Computed values

r2SCAN+rVV10 gives W_3 on clean GaN(10-10) (most favorable lying-down configuration) a shortest W-W distance in the cluster of 2.34 Å, a minimum distance to surface N atoms of 2.00 Å, a net Bader charge of the cluster of 0.91 e, a Hirshfeld-partitioned net spin moment on the supported cluster of 1.7 μ_B and an adhesion energy relative to the free cluster frozen in its supported geometry (positive = bound) of 7.68 eV.
transition-state theory on r2SCAN+rVV10 predicts that one H2O molecule in amorphous Si2N2O network (remark: not checked against measurements; a learned potential made the glass; may hold only below about 10^2 Pa; for the intact gas, which may also react with the glass; uncertain by an order of magnitude or more; a real film may be far more permeable; in some cells the gas reacts beyond the saddle) has a log10 P (P in mol m⁻¹ s⁻¹ Pa⁻¹, dilute gas, 25 °C, median of 5 cells) of -63.4.
rev-vdW-DF2 with spin-orbit coupling predicts that a 3-layer stack of WS2 in AbA CaC AbA stacking (sites lettered from the bottom, anions in capitals) (remark: not checked against measurements) has a ΔV (electrostatic potential averaged over atomic sites, layer 2 − layer 1, counted from the bottom) of 67.8 mV and a ΔV (electrostatic potential averaged over atomic sites, layer 3 − layer 2, counted from the bottom) of -67.8 mV.
optB88-vdW on rev-vdW-DF2 geometries gives an ordered monolayer of the alcohol C8H18O (R-OH → RO* + ½ H2, R = octyl) on unmodified ruthenium (0001) (remark: this kind of calculation missed its lab check) an energetically most favorable coverage on a per-molecule basis (out of 3.97, 4.54 and 5.29) of 4.54 molecules/nm².
transition-state theory on ωB97M-V//r2SCAN+rVV10 gives dicarbonyl(cyclopentadienyl)(ethyl)ruthenium adsorbed on amorphous Al2O3 film surface with an areal OH density of 7.2/nm² (1.11 nm² of surface per supercell) (remark: not checked against measurements; includes a surface proton's move; one patch of a glass that a learned potential made; the slab has a lower form) an Arrhenius activation energy Ea,des for desorption of the intact molecule, T = 250 °C of 0.88 eV, a log10[k_des,mol (s⁻¹)] at 150 °C of 8.0, a log10[k_des,mol (s⁻¹)] at 250 °C of 10.0, a log10[k_des,mol (s⁻¹)] at 350 °C of 11.4 and a log10[k_des,mol (s⁻¹)] at 450 °C of 12.3.
HSE06-D3(BJ)//r2SCAN+rVV10 with a ωB97M-V cluster correction predicts that the etch step (*O)3Hf(OH) + HF(g) → (*O)3HfF + H2O(g) (HF replacing OH; Hf in place of the reacting Si atom) on α-cristobalite SiO2 cut along the (101) plane and hydroxylated to 4.9 Q³ Si–OH groups per nm² (simulation box with 1.63 nm² in-plane area) (remark: r2SCAN+rVV10 missed its lab check on barriers; a barrierless path may exist; a higher saddle may lie on the way; the saddle covers only a later part of the step) has an activation energy relative to the start of the reaction path of 0.46 eV, a ΔETS vs. isolated reactants of -1.13 eV and a ΔE_overall (maximum of later-state minus earlier-state energy, incl. desorption) of 1.10 eV.
DFT (r2SCAN) predicts that tetragonal (P42/nmc) ZrO2 with Si on 6.25% of the cation sites (clamped to the polar phase's (111) plane at -1% biaxial strain, in its own lowest orientation, one quasi-random Zr30Si2O64 cell) (remark: not checked against measurements) has a shortest edge length of the pseudo-cubic unit cell of 5.067 Å, a middle pseudocubic lattice parameter of 5.072 Å and a maximum pseudocubic lattice parameter of 5.267 Å.
DFT (r2SCAN) predicts that Ga-on-As substitution in the Ga core of the 90° partial dislocation (Shockley type) in gallium arsenide (space group F-43m, cubic) (Burgers vector 1/6⟨112⟩, line along ⟨110⟩, glide plane (111), core structure: glide set, with the double-period reconstruction, one defect per 16.0 Å of line) (remark: this method missed its lab check in Si) has a defect–dislocation binding energy at midgap EF, q = 0 at the core and q = -1 in the bulk, positive for attraction of 1.18 eV, a dislocation binding energy of the defect with charge +1, positive if attractive of 1.58 eV and a dislocation binding energy of the defect with charge 0, positive if attractive of 1.45 eV.
r2SCAN+rVV10 gives the reaction Si-O + HCl → Si-Cl + H-O of one molecule with one Si-O bond in fluorosilicate glass (SiOF) with 7% F (modelled as Si36F8O68) (at one 1.63 Å bond picked for a low transition state, with the attacked Si bonded to 4 O, and the leaving O to 2 Si at an angle of 132° to the bond) (remark: not checked against measurements; the glass is a bond-switching model) an energy of the pre-reaction complex relative to the gas-phase molecule and the bare glass of -0.48 eV.
ωB97M-V/SMD//B3LYP-D4 predicts that aq. H2O2 oxidation of GaCl2(H2O)-PH2 (Ga-P bond, GaP cluster model) (1 M etchant, +3 explicit H2O, multi-step oxidation) (remark: this method missed its lab check; includes the metal's uptake of water; the metal may hold too few waters) has a G(reactant complex) − G(separated reactants) at 25 °C of 9.1 kJ mol⁻¹, a Gibbs energy of the first intermediate relative to the separated reactants (with the bond whole and no new group other than water on the metal after the oxidant has split, 25 °C) of -322.8 kJ/mol, a Gibbs energy of the second intermediate relative to the separated reactants (with the bond whole and no new group other than water on the metal after the oxidant has split, 25 °C) of -312.1 kJ/mol, a G_rel of the 3rd TS (Ga-O bond-forming step, T = 25 °C, zero at separated reactants) of -300.9 kJ mol⁻¹, a Gibbs energy of the third intermediate relative to the separated reactants (with the bond whole and a new group other than water on the metal after the oxidant has split, 25 °C) of -308.7 kJ/mol and a ΔG(isolated reactants → Ga–P cleavage TS4) at 25 °C of -304.9 kJ mol⁻¹.
DD-RSH-CAM predicts that interstitial N in Pb2ZrTiO6 (space group R3m) (remark: a lower state may be missing; this method missed its lab check) has a (3+/0) CTL above the VBM of 1.88 eV, a (3+/0) CTL below the CBM of 2.51 eV, a (0/-) CTL above the VBM of 2.13 eV and a (0/-) CTL below the CBM of 2.26 eV.
PBEsol ΔSCF on HSE06 geometries predicts that an O atom (bonded to 2 Si at 1.60 to 1.73 Å with an angle of 159°; 3.3 Å from the defect's centre; at the Si/SiO2 interface at the channel's upper face) at interstitial H (charge -1; 0.4 Å into the Si from the Si/SiO2 interface at the channel's upper face) in a stack of HfO2 on Si(001) with an interfacial SiO2 layer (remark: atoms' shifts narrowly missed their lab check; one small model of the interface) has an O 1s chemical shift relative to the same atom in the absence of the defect of -1.16 eV, an O 1s chemical shift due to initial-state effects, relative to the same atom in the defect-free system of -0.96 eV and a final-state (screening) contribution to the O 1s binding energy shift relative to the same atom in the defect-free structure of -0.20 eV.
ωB97M-V//ωB97X-D3(BJ) predicts that the gas-phase dissociation GeH2(py)⁺ → GeH(py) + H⁺ (py: pyridine) (remark: not checked against measurements) has an energy of dissociation at 0 K of 9.59 eV.
hybrid DFT (HSE06) predicts that Pt on Mg's site in MgO (space group Fm-3m) (in its lowest form at each charge) (remark: the supercell may bias an open shell's anisotropy; not checked against measurements) has a variation in defect formation energy with Fermi level at the top of the valence band, charge state +1, isotropic volume change of -1.5% of 81 meV, a variation in defect formation energy with Fermi level at the top of the valence band, charge state +1, isotropic volume change of +1.5% of -77 meV, a ΔEf at -2% biaxial strain in the (001) plane, lowest-energy defect orientation, q = +1, EF = E_VBM of 41 meV, a ΔEf at +2% biaxial strain in the (001) plane, lowest-energy defect orientation, q = +1, EF = E_VBM of -180 meV, a change in defect formation energy at -1% strain under uniaxial stress along [110] for charge state +1, most favorable orientation, Fermi level at the VBM of 26 meV and a change in defect formation energy at +1% strain under uniaxial stress along [110] for charge state +1, most favorable orientation, Fermi level at the VBM of -10 meV.
r2SCAN+rVV10 + transition-state theory with a kT/h prefactor predicts that a regular Al-O bond near the interface of Al2O3 on Ga-terminated GaAs(001) (1.2 Å into the amorphous Al2O3 from interface 1, the upper cation-terminated (001) face of GaAs against Al2O3, total charge 0, reaction: Al-O + HF → Al-F + H-O) (remark: one path at one site in one model; the bonds that change differ from those named; may include a change elsewhere in the stack; not checked against measurements) has a log10 k_−1 (k_−1 in s⁻¹, reverse step, ZPE-corrected) at 125 °C of -6.2 and a log10 k_−1 (k_−1 in s⁻¹, reverse step, ZPE-corrected) at 400 °C of 1.8.
r2SCAN+rVV10 predicts that a freestanding (010)-oriented monoclinic HfO2 (P21/c) thin film with a thickness of 6 cation layers (3 H2O adsorbed on each surface per 26 Å² cell) (remark: this method missed its lab check) has an E_surf (mean of both faces, relative to the crystal and free H2O at 0 K) of -0.62 J m⁻² and an E_ads per H2O on the clean slab (negative if exothermic) of -1.323 eV.
PW6B95-D3(BJ)//ωB97X-D3(BJ) predicts that gas-phase silyl group transfer between SiH2Cl2 and Si2H6 producing SiH3SiHCl2 and SiH4 (remark: not checked against measurements) has a molar reaction enthalpy ΔrH at T = 298 K of -0.1 kJ mol⁻¹.
DFT (r2SCAN) predicts that amorphous indium gallium zinc oxide (In:Ga:Zn = 2:3:1 in atomic ratio) with interstitial oxygen (where the defect of charge 0 is a peroxide species, first O coordinated to Ga at 1.89 Å and In at 2.37 Å, second to Ga at 1.94 Å and In at 2.20 Å, EF at the bottom of the conduction band, with respect to 1/2 O2) (remark: a learned potential made the glass; not checked against measurements, and a related check on crystals missed; one site in one model) has a formation energy of the defect in the 0 charge state of 0.84 eV and a formation energy of the defect in the -2 charge state of -0.64 eV.
DFT (r2SCAN) gives an O atom (bonded to 3 In and 1 Zn; 3.32 Å from the defect) at interstitial H (charge -1; as H on metal; nearest metals Zn at 1.6 Å, In at 2.1 Å, In at 2.9 Å, In at 3.0 Å and In at 3.1 Å) in amorphous indium gallium zinc oxide with an atomic ratio of In:Ga:Zn = 4:2:3 (remark: not checked against measurements; a learned potential made the glass; usually not the lowest form at this charge; without the cell's charged background, about 0.2 eV higher per unit of positive charge; with the core hole its sign may differ) an initial-state O 1s core-level shift (CLS) from the mean O binding energy in the defect-free film of -0.18 eV and an initial-state oxygen 1s core-electron binding energy minus that of the same atom without the defect of 0.04 eV.
one-shot HSE06 on r2SCAN+rVV10 orbitals and geometries predicts that a freestanding (110)-oriented monoclinic ZrO2 (P21/c) thin film with a thickness of 8 cation layers (1 NH3 adsorbed on each surface per 39 Å² cell) (remark: this method missed its lab check; sensitive to the arrangement of H; the k-mesh can miss a band edge) has a mean bulk-based ionization potential (IP) of the top and bottom surfaces of 5.61 eV.
LAK on r2SCAN geometries predicts that an In atom (with a share of the trapped electrons; neighbours O at 2.13, 2.14, 2.16, 2.32 and 2.38 Å; nearest metal In at 2.95 Å; 2.51 Å from the defect) at interstitial H (charge -1; as a hydroxyl; nearest metals In at 2.5 Å, Zn at 2.6 Å, In at 2.6 Å, Ga at 2.8 Å and Zn at 2.8 Å) in InGaZnO4 quenched into the amorphous state at 3 K ps⁻¹ (remark: such values missed their lab check, which had only other elements; a learned potential made the glass; it may ionize in a larger cell; metals trap two of the electrons, and in HSE06 such forms are almost never as stable as charge +1) has a ¹¹⁵In quadrupole coupling C_Q (eQV_zz/h) of 268 MHz and a η (EFG) of 0.62.
PBEsol on HSE06 geometries predicts that N incorporated on the O sublattice next to H in an interstitial position in monoclinic gallium(III) oxide (q = +1, S = 1/2, 3-fold coordinated O site with a mean Ga–O distance of 1.87 Å, approximate C1 symmetry) (remark: this charge is never the stable one) has a total spin population on the Ga atoms of -0.01 electrons, a total spin population on the H atoms of 0.00 electrons, a total spin population on the N atoms of 0.80 electrons and a total spin population on the O atoms of 0.21 electrons.
DFT (LDA) gives rutile TiO2 with 1 Sc for Ti and 1 Sb for Ti in 8 formula units (lowest arrangement found, stress-free, space group C2/m, the ideal rutile cell's axes a ≤ b) (remark: not checked against measurements) a cell length a of 4.590 Å, a lattice parameter b of 4.590 Å, a c-axis lattice constant of 2.984 Å and a unit-cell volume per formula unit (V/Z) of 31.43 Å^3.
a collision-limit estimate on ωB97M(2)//PBE0-D3(BJ) gives the gas-phase reaction BiH2(NiPr2) → BiH2 + NiPr2 (remark: not checked against measurements) a log10 of an upper bound on the high-pressure rate constant in s⁻¹ at 200 °C of 1.0, a log10 of an upper bound on the high-pressure rate constant in s⁻¹ at 300 °C of 4.1 and a log10 of an upper bound on the high-pressure rate constant in s⁻¹ at 400 °C of 6.2.